First-principles data

Compound, Space group, Theory, Remark, Formation energy referenced to the Cmcm phases of BaPdS₂ and BaPdSe₂ [meV per atom]
Ba2Pd2SeS3, Pm, ωB97X, doubtful: it includes the strain energy of another functional's geometry, 6.499